Simulation summary

[GGA-PBEsol] As substituting for Si at the coincidence interface of tetragonal WSi₂(110) with Ta-terminated WC-type TaN(0001), Γ = 1/0.71 atoms/nm², 4:9 interface supercell, twisted by 0.2°, TaN lattice strained 3.1% and 2.3% (remark: the same calculation in r2SCAN missed its lab check; an idealized interface, with no sites tried inside the TaN; the conductor would break within itself first): Rice-Wang change in the work of separation per solute atom (negative if embrittling) (solute on the WSi2 fracture surface) = -0.54 eV
[r²SCAN] monoclinic hafnium oxide (P2₁/c), tungsten in an interstitial position (Wᵢ), charge state +2 (remark: such values missed their lab check): initial-state O 1s binding-energy shift from the perfect crystal (one atom 2.1 Å from the defect's centre, the 3rd highest in value of 3 sorts there) = 0.89 eV, initial-state O 1s binding-energy shift from the perfect crystal (one atom 2.1 Å from the defect's centre, the 2nd highest in value of 3 sorts there) = 1.18 eV, initial-state O 1s binding-energy shift from the perfect crystal (one atom 2.1 Å from the defect's centre, the highest in value of 3 sorts there) = 1.32 eV, initial-state O 1s binding-energy shift from the perfect crystal (one atom 2.2 Å from the defect's centre, the lower in value of 2 sorts there) = 0.72 eV, initial-state O 1s binding-energy shift from the perfect crystal (mean over 2 atoms 2.2 Å from the defect's centre, the higher in value of 2 sorts there) = 1.02 eV, initial-state O 1s binding-energy shift from the perfect crystal (one atom 2.3 Å from the defect's centre) = 1.08 eV
[DD-r2SCAN] monoclinic HZO (HfZrO₄) (Pc), gallium-on-hafnium substitution (GaHf), spin magnetic moments of 2 and 1 μB in charge states +1 and 0, respectively, metastable in charge state 0 (remark: the same atoms are lower as another defect; the host itself traps this carrier about as well): transition level above valence band (+1/0) = 1.10 eV, transition level below conduction band (+1/0) = 5.23 eV
[CCSD(T)//ωB97X-D3(BJ)] gas-phase silylation reaction ZrF₄ + Si₂H₆ → Zr(SiH₃)F₃ + SiH₃F (remark: not checked against measurements): reaction enthalpy at 298 K = 96.2 kJ/mol
[HISS] N_O defect in a-In-Ga-Zn-O with a cation ratio of In:Ga:Zn = 10:1:1, parent site O, CN = 4: Zn (2.03 Å), In (2.13, 2.16, 2.37 Å) (remark: a learned potential made the glass; not checked against measurements, and a related check on crystals missed; a single hole may be bound too weakly; one site in one model; includes a lasting rearrangement of the glass): effective correlation energy U = -0.07 eV
[transition-state theory on r2SCAN+rVV10] bare Mo(110), diethylzinc adsorbed on a full inhibitor layer of aniline (bound by aniline → C6H6N* + ½ H2; 2.6 per nm²), 1.54 nm² cell (remark: not checked against measurements; with estimated vibrations): Arrhenius activation energy of molecular desorption (250 °C) = 0.54 eV, log10 of the prefactor of molecular desorption in s⁻¹ (250 °C) = 17.0, log10 of the rate constant of molecular desorption in s⁻¹ (150 °C) = 10.6, log10 of the rate constant of molecular desorption in s⁻¹ (250 °C) = 11.8, log10 of the rate constant of molecular desorption in s⁻¹ (350 °C) = 12.6
[r2SCAN-D4//ωB97X-D3(BJ)] H-loss channel forming ZrHF⁻ in DEA to gaseous ZrH₂F (remark: not checked against measurements): thermochemical threshold energy at 0 K = 2.30 eV
[ωB97X-D3(BJ)] gaseous MnI(CO)5⁻, doublet, anion of: pentacarbonyliodomanganese: largest C-Mn-I angle = 180 degrees
[transition-state theory with Eckart tunneling on ωB97M-V//ωB97X-D3(BJ)] gas-phase reaction Si(OCH3)3(CH2CH2CH3) + SiF(OH)(OSiH3)2 → Si(OCH3)2(CH2CH2CH3)(OSiF(OSiH3)2) + CH3OH, second reactant: a molecular model of a silanol beside a fluoride; surface modeled: silica (remark: not checked against measurements): log10 of the rate constant in cm³ molecule⁻¹ s⁻¹ (100 °C, high-pressure limit) = -26.6, log10 of the rate constant in cm³ molecule⁻¹ s⁻¹ (200 °C, high-pressure limit) = -24.9, log10 of the rate constant in cm³ molecule⁻¹ s⁻¹ (300 °C, high-pressure limit) = -23.8, log10 of the rate constant in cm³ molecule⁻¹ s⁻¹ (400 °C, high-pressure limit) = -22.9
[HSE] Mo2CoB2 (Immm) (remark: not checked against measurements; this method has a lower state, which isn't used): ballistic conductance per area (across the (001) plane) = 0.562 ×10¹⁵ S/m², ballistic conductance per area (across the (100) plane) = 0.693 ×10¹⁵ S/m², ballistic conductance per area (across the (010) plane) = 0.902 ×10¹⁵ S/m², ballistic conductance per area (across the (110) plane) = 0.749 ×10¹⁵ S/m², ballistic conductance per area (across the (101) plane) = 0.681 ×10¹⁵ S/m², ballistic conductance per area (across the (011) plane) = 0.814 ×10¹⁵ S/m²
[HSE] silicon (Si), single vacancy (VSi), lowest-energy configuration for each charge state (remark: the spin is unsure): change in formation energy at a hydrostatic volume change of -1.5% (charge 0) = -231 meV, change in formation energy at a hydrostatic volume change of +1.5% (charge 0) = 198 meV, change in formation energy at -2% biaxial strain in the (001) plane in the most favourable orientation (charge 0) = -965 meV, change in formation energy at +2% biaxial strain in the (001) plane in the most favourable orientation (charge 0) = 68 meV, change in formation energy at -1% strain under uniaxial stress along [110] in the most favourable orientation (charge 0) = -211 meV, change in formation energy at +1% strain under uniaxial stress along [110] in the most favourable orientation (charge 0) = 19 meV
[CCSD(T)//ωB97X-D3(BJ)] the gas-phase dissociative ionization e⁻ + AlCl2(OH2) → AlCl(OH2)⁺ + Cl + 2 e⁻ (remark: not checked against measurements): thermochemical threshold energy at 0 K = 11.09 eV
[r2SCAN+rVV10] (2,4-dimethylpentadienyl)(ethylcyclopentadienyl)ruthenium adsorbed on dried amorphous SiO2, with strained, exposed Si and 1.4 free OH per nm², intact molecule, surface coverage 0.69 nm^-2 (remark: one small patch, and a learned potential made the glass; the surface is metastable, as it has a lower form): shortest bond from adsorbate C to surface Si = 1.96 Å, largest change in Ru-C bond length on adsorption = 0.164 Å, largest change in C-H bond length on adsorption = 0.068 Å, largest change in C-C bond length on adsorption = 0.036 Å
[r2SCAN+rVV10] clean surface of InGaZnO₄ in the amorphous phase, C atom (in C5HF6O2; bonded to H and 2 C) of reacted hexafluoroacetylacetone (enol) (split into C5HF6O2 (on In and Zn) and H (on O)), adsorbate coverage of 0.86 per nm² (remark: one small patch, and a learned potential made the glass; other products may be lower): bond length C-H = 1.08 Å, shortest bond length C-C = 1.41 Å, longest bond length C-C = 1.42 Å, height above the adsorbate-free surface's top heavy atom = 0.9 Å
[HISS] zinc oxide (ZnO), silver-on-zinc substitution (AgZn), overall spin moment 1 μB when the defect charge is 0, 0 μB when it is -1 (remark: this method missed its lab check): transition level above valence band (0/-1) = 1.50 eV, transition level below conduction band (0/-1) = 1.97 eV [experimental value: ZnO (P63mc): defect level above the valence band 0.2 eV (for Ag, acceptor, photoluminescence), defect level below the conduction band 0.23 eV (for Ag, acceptor)]
[optB88-vdW//rev-vdW-DF2] an adlayer of N(CH3)3 on Ni(111), 0.85 nm² cell (remark: not checked against measurements): mean adsorption energy per adsorbate (negative if bound) (1.2 per nm²) = -1.20 eV, mean adsorption energy per adsorbate (negative if bound) (2.4 per nm²) = -0.98 eV